{"formula": "dried a-SiO2 substrate with strained Si exposed at the surface and free OH at 1.4 groups/nm²", "case": "reaction AsH3 → AsH2* + H* (opening one of the surface's Si-O bonds), 1.45 nm² periodic slab, gas held at 10 Pa", "xc": "transition-state theory on ωB97M-V//r2SCAN+rVV10", "remark": "r2SCAN+rVV10 missed its lab check on sticking probabilities; one patch of a glass that a learned potential made; the slab has a lower form; with estimated vibrations", "log10(k/s⁻¹) from the adsorbed state at 250 °C": -0.9}
{"formula": "isolated slab with 8 metal-atom layers built from bulk P42/nmc HfO2 in the (001) orientation", "case": "indexing cell: 3.6 × 3.6 × 5.2 Å, adsorbates: none", "xc": "r2SCAN+rVV10", "remark": "not checked against measurements", "bond length averaged over cation layer 1 as counted from each of the two surfaces [Å]": 2.040, "bond length averaged over cation layer 2 as counted from each of the two surfaces [Å]": 2.104, "bond length averaged over cation layer 3 as counted from each of the two surfaces [Å]": 2.128, "bond length averaged over cation layer 4 as counted from each of the two surfaces [Å]": 2.135}
{"formula": "amorphous InGaZnO4 with 6.9 OH per nm²", "case": "F atom (in F6Mo; bonded to Mo; one of 3 alike) of reacted MoF6 (turned into F6MoO (with O from the slab, on In and Zn)), coverage 0.86 per nm²", "xc": "r2SCAN+rVV10", "remark": "one small patch, and a learned potential made the glass; the surface is metastable, as it has a lower form; other products may be lower", "F–Mo bond length [Å]": 1.85, "height h above the top non-H atom of the adsorbate-free slab [Å]": 2.6}
{"formula": "Si(111) with one H bonded to every outermost Si atom", "case": "etch step (*Si)SiCl3 + HF(g) + H2O(g) → *SiH + H2O(g) + SiCl3F(g) (HF breaking the last Si-Si back bond, with H2O as the proton's relay), simulation cell with a 1.15 nm² cross-section parallel to the surface", "xc": "ωB97M-V//r2SCAN+rVV10 with a CCSD(T) cluster correction", "remark": "r2SCAN+rVV10 missed its lab check on barriers; a higher saddle may lie on the way; the saddle covers only a later part of the step", "activation energy Ea, referenced to the adsorbed state [eV]": 2.32, "transition state energy with respect to the separated reactants [eV]": 1.62}
{"formula": "a 4-atom Ni cluster on TiN(111), with a full layer of O in the places of the next N", "case": "lowest heaped or upright form", "xc": "r2SCAN+rVV10", "remark": "an idealized termination", "smallest Ni-Ni separation within the cluster [Å]": 2.25, "nearest-neighbor distance to a surface O atom [Å]": 1.86, "cluster net charge from Bader analysis [e]": 1.21, "cluster-projected net spin moment, Hirshfeld scheme [μB]": 3.6, "E_adh, frozen free-cluster reference (positive = bound) [eV]": 4.75}
{"formula": "Σ79 (10 7 3)[-111] symmetric tilt grain boundary in bcc Mo", "xc": "r2SCAN + Landauer transport", "remark": "this method missed its lab check; may not be converged", "AR [fΩ m²]": 0.780, "mean electron reflectivity [%]": 48.1, "area-normalised Landauer conductance, G/A [×10¹⁵ S/m²]": 0.6163}
{"formula": "C substituting for Si at the coincidence interface of B20 CoSi(001) with N-terminated TiN(111)", "case": "substituting on the most compressed Si site, one solute atom per 1.15 nm², matched at 6:15 surface cells, rotated by 0°, TiN strained by 1.5% and -2.4%", "xc": "r2SCAN", "remark": "not checked against measurements; an idealized interface, with no sites tried inside the TiN; may not be fully relaxed; the host has moments that may be an artifact; the interface was relaxed in a higher electronic state", "segregation energy E_seg (zero: solute substituting in bulk CoSi, negative: bound) [eV]": -1.66}
{"formula": "tetragonal (P42/nmc) ZrO2 with Ti on 6.25% of the cation sites", "case": "clamped to the polar phase's (111) plane at +2% biaxial strain, in its own lowest orientation, one quasi-random Zr30Ti2O64 cell", "xc": "r2SCAN+rVV10", "effective coordination number around Ti": 4.8, "average first-shell bond length of Ti [Å]": 1.930, "effective coordination number around Zr": 6.3, "average first-shell bond length of Zr [Å]": 2.139, "effective coordination number around O": 3.1, "average first-shell bond length of O [Å]": 2.122}
{"formula": "clean (0001) facet of Ru", "case": "inhibitor layer of ethanethiol (bound by EtSH → C2H5S* + ½ H2), in-plane cell area 1.57 nm², areal density of 0.6 molecules/nm²", "xc": "r2SCAN+rVV10", "work function [eV]": 4.53}
{"formula": "monoclinic ZrO2(-111) hydroxylated to 4.5 bridged OH groups/nm²", "case": "surface Zr atom (bonded to 6 O, and to O of the adsorbate; 1.6 Å below the adsorbate-free surface's top heavy atom; one of 2 alike) beside intact adsorbed HCOOH, coverage = 0.75/nm2", "xc": "PBEsol ΔSCF on r2SCAN+rVV10 geometries", "remark": "its lab check passed, but had no case like this; its calibration, in a metal, may not carry over; at best metastable, as a reacted form is lower; a bond of the surface opens; less sure for a transition metal in a compound", "EB(Zr 3d5/2) (adsorbate-free surface E_vac = 0, calibrated to one experimental line) [eV]": 185.99}
{"formula": "a-Ga-Zn-O (Ga:Zn = 1:2) containing an H_i defect", "case": "156-atom cell, configuration 2, Fermi energy at the conduction band edge, ½H2 reference", "xc": "HSE06 (relaxed in HSE06)", "remark": "a learned potential made the glass; not checked against measurements", "formation energy of the most favorable site in the +1 charge state [eV]": -1.04, "formation energy E_f at the most favorable site for charge -1, with the -1 state restricted to the hydride [eV]": 0.50}
{"formula": "N dopant at the O site of amorphous In-Zn-O with cation ratio In:Zn = 1:3", "case": "site average", "xc": "HSE06 (relaxed in HSE06)", "remark": "a learned potential made the glass; not checked against measurements, and a related check on crystals missed; the sites that gave a value needn't be typical", "O vacancy filling energy relative to ½N2 (q = 0 empty, q = -1 filled, EF at the CBM, negative if exothermic) [eV]": 0.56, "O vacancy filling energy relative to ½N2 (q = +2 empty, q = -1 filled, EF at the CBM, negative if exothermic) [eV]": 0.92}
{"formula": "sinoite (Si2N2O)", "case": "iron substituting for silicon (FeSi), most stable configuration of each charge state", "xc": "DD-r2SCAN", "remark": "the supercell may bias an open shell's anisotropy; not checked against measurements", "lowest principal value of the elastic dipole tensor for q = -1, EF = E_VBM (positive = expansive) [eV]": 7.3, "median eigenvalue of Pij for q = -1 and EF = Ev (positive = lattice expansion) [eV]": 11.3, "highest principal component of the elastic dipole tensor, P_max (charge state -1, Fermi level at the valence band maximum, positive for expansion of the host) [eV]": 14.4}
{"formula": "gas-phase reaction Hf(CH3O)(MeCp)2(CH3) + Si(NH2)4 → Hf(MeCp)2(CH3)(NH2) + Si(NH2)3(OCH3)", "case": "second reactant: a molecular model of an amino group; surface modeled: silicon nitride", "xc": "ωB97M-V//ωB97X-D3(BJ)", "remark": "not checked against measurements", "ΔHTS (298 K, singlet, step 2 of 2, vs. separated reactants) [kJ mol⁻¹]": 32.2}
{"formula": "the reaction CF3C(O)CC(O)CF(O)O* → CF3C(O)CCO* + OCFO* on Cu(111)", "xc": "r2SCAN+rVV10//rev-vdW-DF2", "remark": "the same calculation in rev-vdW-DF2 missed its lab check", "forward activation barrier from the adsorbed reactant [eV]": 0.68}
{"formula": "4H-SiC", "sg": "P63mc", "case": "Au on Si's site, on the hexagonal site of Si, net spin 2 μB at charge +1 and 3 μB at charge 0", "xc": "HSE06", "remark": "such barriers missed their lab check, and real ones can be far lower", "hole capture barrier from Marcus theory (initial charge state 0) [eV]": 0.07}